Computed values

atomic Cl adsorbed on α-quartz SiO2(0001) with 9.7 geminal silanols per nm², θ = 0.70 nm⁻² by rev-vdW-DF2//r²SCAN+rVV10 (remark: the same calculation in r2SCAN+rVV10 missed its lab check) -> adsorption energy (negative if bound) -0.49 eV, adsorption energy (against half a free Cl2 molecule) 0.92 eV
reaction RhCp(CO)2* + H* → Rh(CO)2* + CpH* on Si-terminated MnP-type RhSi(011) (axes b < a < c) by rev-vdW-DF2 (remark: this method missed its lab check; the path may rise further; a lower path, on which other bonds change too, may exist; only an estimate, as no saddle converged) -> activation barrier from the separately adsorbed reactants 0.98 eV
bare W(100), one impact of a neutral 8 eV He atom, incident along the normal, on a line that passes 1.27 Å from W at the top and 1.01 Å from W 1.5 Å below the top, slab at 0 K, depths below the host's highest atom, negative above it by r²SCAN molecular dynamics (remark: one trajectory, not a mean) -> distance from the projectile to its nearest atom (at 0.7 fs) 3.51 Å, distance from the projectile to its nearest atom (at 4 fs) 2.91 Å, distance from the projectile to its nearest atom (at 7.4 fs) 2.35 Å, distance from the projectile to its nearest atom (at 10.8 fs) 1.83 Å, distance from the projectile to its nearest atom (at 14.7 fs) 1.47 Å, distance from the projectile to its nearest atom (at 15.6 fs) 1.46 Å
orthorhombic Ni₅Al₃ in Cmmm, No. 65, 0.2 atomic percent excess aluminum, in the setting with a shorter than b by RPBE + dilute-defect thermodynamics (remark: the same calculation in r2SCAN missed its lab check on diffusion in compounds; a lower path may exist; a lower form of the defect may exist) -> effective activation energy at 300 °C of diffusion by the Ni antisite-vacancy pair, formation plus migration (along a) 4.30 eV
amorphous In-Ga oxide (In:Ga = 2:1), O atom (bonded to 4 In at 2.08 to 2.42 Å), defect-free, quenched sample 1 by r2SCAN (remark: such values missed their lab check; a learned potential made the glass) -> quadrupole coupling C_Q of ¹⁷O 2.94 MHz, field-gradient asymmetry η 0.25
gas-phase dissociative electron attachment e⁻ + NbCl4(NHMe) → NbCl3(NHMe) + Cl⁻ by B2GP-PLYP-D3(BJ)//ωB97X-D3(BJ) (remark: not checked against measurements) -> thermochemical threshold energy at 0 K -0.36 eV
monoclinic (P21/c) HfO₂ with Zr on 25% of the cation sites, the dopants successively filling adjacent cation planes perpendicular to the polar phase's b axis, Hf₂₄Zr₈O₆₄ cell at its equilibrium lattice parameters by HSE06 (remark: not checked against measurements) -> mean optical permittivity 4.33
SiI₂CH₂CHCH₂ dissociation into CH₂CHCH₂ and SiI₂ on the Si-terminated (011) surface of PtSi (lattice axes b < a < c) by harmonic transition-state theory on optB88-vdW//rev-vdW-DF2 (remark: the same calculation in rev-vdW-DF2 missed its lab check on barriers; a lower path, on which other bonds change too, may exist) -> log10 of the forward rate constant in s⁻¹ (200 °C) 0.9, log10 of the forward rate constant in s⁻¹ (300 °C) 3.3, log10 of the forward rate constant in s⁻¹ (400 °C) 5.0, log10 of the backward rate constant in s⁻¹ (300 °C, per site at unit coverages) 5.9
the Al vacancy on Al-terminated D023 Al3Zr(112), ideal cut, lowest-energy termination by r2SCAN (remark: this method missed its lab check on pure metals' adatoms; a lower path may exist; may include the magnetism of the slab's underside) -> migration barrier (across [-110]) 1.37 eV, activation energy of diffusion, formation plus migration (across [-110], stoichiometric crystal at 300 °C) 2.64 eV
cubic ruthenium monoaluminide in Pm3̄m, No. 221, substitutional Ga on the Ru site at the [001](110) unstable stacking fault by r2SCAN (remark: not checked against measurements; this method probably overstates the magnetism; the straight path's top, though a path that relaxes sideways is lower) -> segregation energy (on the site nearest the fault plane, negative if bound) 0.361 eV, segregation energy (on the lowest site near the fault, negative if bound) -0.008 eV
gas-phase dissociative ionization e⁻ + MnCp(OH) → Mn(OH) + Cp⁺ + 2 e⁻ by ωB97M-V//ωB97X-D3(BJ) (remark: not checked against measurements) -> thermochemical threshold energy at 0 K 11.66 eV
non-crystalline In–Ga–Zn oxide with [In]:[Ga]:[Zn] = 1:3:2, In atom (neighbours O at 2.08, 2.13, 2.18, 2.20 and 2.22 Å; nearest metal Zn at 3.04 Å; 3.1 Å from the defect) at interstitial H (charge 0; as H on metal; nearest metals In at 2.2 Å, Ga at 2.7 Å, Ga at 2.9 Å, Zn at 3.0 Å and Zn at 3.0 Å) by r2SCAN (remark: a learned potential made the glass; this form is never the stable one in HSE06) -> net s spin on the atom (in its PAW sphere) -0.001 electrons, net p spin on the atom (in its PAW sphere) -0.001 electrons, net d spin on the atom (in its PAW sphere) 0.000 electrons
Mo(110) (clean surface), reaction MoO2Cl2 → MoO2Cl* + Cl* at a full inhibitor layer of aniline (bound by aniline → C6H6N* + ½ H2; 2.6 per nm²), lateral cell area: 1.54 nm² by rev-vdW-DF2//r²SCAN+rVV10 (remark: not checked against measurements; the top may be a constrained point on the way into the layer) -> transition-state energy (relative to the separated reactants) -0.05 eV
Ni2Al3 in P-3m1, Al on Ni's site by RPBE + dilute-defect thermodynamics with r²SCAN vibrations (remark: not checked against measurements) -> log10 of the equilibrium concentration per lattice site at 400 °C (stoichiometric crystal) -4.2, log10 of the equilibrium concentration per lattice site at 400 °C (0.2 at.% excess Al) -2.7, log10 of the equilibrium concentration per lattice site at 400 °C (0.2 at.% excess Ni) -6.6
gas-phase dissociative electron attachment e⁻ + SnMe(OH) → Sn(OH) + CH3⁻ by ωB97M-V//ωB97X-D3(BJ) (remark: not checked against measurements) -> thermochemical threshold energy at 0 K 2.41 eV
2H-WTe₂ (monolayer, free-standing), defect: V_W by HSE06 (remark: the spin is unsure; such sites, shapes and spins missed their lab check) -> net spin moment (charge +1) 3 μB, net spin moment (charge -2) 4 μB
the gas-phase dissociative ionization e⁻ + BH2Me → BHMe⁺ + H + 2 e⁻ by CCSD(T)//ωB97X-D3(BJ) (remark: not checked against measurements) -> thermochemical threshold energy at 0 K 11.41 eV
gas-phase reaction Al(CH3CH(CH3)O)(CH3)2 + B(OH)(OSiH3)2 → Al(OB(OSiH3)2)(CH3CH(CH3)O)(CH3) + CH4, second reactant: a molecular model of boron's hydroxyl; surface modeled: silica by transition-state theory with Eckart tunneling on PW6B95-D3(BJ)//ωB97X-D3(BJ) (remark: not checked against measurements; overstated, as the saddle lies below the reactants) -> log10 of the rate constant in cm³ molecule⁻¹ s⁻¹ (100 °C, high-pressure limit) -15.5, log10 of the rate constant in cm³ molecule⁻¹ s⁻¹ (200 °C, high-pressure limit) -15.9, log10 of the rate constant in cm³ molecule⁻¹ s⁻¹ (300 °C, high-pressure limit) -16.1, log10 of the rate constant in cm³ molecule⁻¹ s⁻¹ (400 °C, high-pressure limit) -16.2
one N atom replacing one O atom in a-InGaZnO₄ at a reduced density of 5.53 g/cm³, O site with d(O–Ga) = 1.86 Å, d(O–Zn) = 1.96 Å, d(O–In) = 2.11 Å in the defect-free cell by r2SCAN (remark: a learned potential made the glass; not checked against measurements, and a related check on crystals missed; a single hole may be bound too weakly; one site in one model) -> effective correlation energy U 0.18 eV
gas-phase dissociative ionization e⁻ + GeMeI2 → GeMeI + I⁺ + 2 e⁻ by r²SCAN-D4//ωB97X-D3(BJ) (remark: not checked against measurements) -> thermochemical threshold energy at 0 K 12.07 eV
gas-phase dissociative electron attachment e⁻ + RhCp(CO)(py) → Rh(CO)(py) + Cp⁻, py: pyridine by r²SCAN-D4//ωB97X-D3(BJ) (remark: not checked against measurements) -> thermochemical threshold energy at 0 K 1.38 eV
Cu in Fm-3m, F migration by the interstitial mechanism, path: the lowest for long-range travel by PBEsol (remark: this method missed its lab check) -> lowest principal value of the saddle's elastic dipole less the ground state's orientation average (positive if it expands the crystal) -4.4 eV, middle principal value of the saddle's elastic dipole less the ground state's orientation average (positive if it expands the crystal) 2.2 eV, highest principal value of the saddle's elastic dipole less the ground state's orientation average (positive if it expands the crystal) 2.2 eV
dissociative electron attachment to gas-phase GeH₂Cl yielding Cl⁻ and GeH₂ by ωB97M-V//ωB97X-D3(BJ) (remark: not checked against measurements) -> thermochemical threshold energy at 0 K -0.61 eV
zinc-blende GaAs in F-43m, Be on Ga's site next to interstitial H, charge 0, C3v symmetry, local vibrational mode: the highest of 4, mainly a stretch of As-H by r2SCAN (remark: rough, as the stretch pulls hard on its neighbours) -> harmonic wavenumber 2101 cm-1, harmonic wavenumber (64-site cell, one k-point) 2086 cm-1, harmonic wavenumber (D in place of the defect's H) 1494 cm-1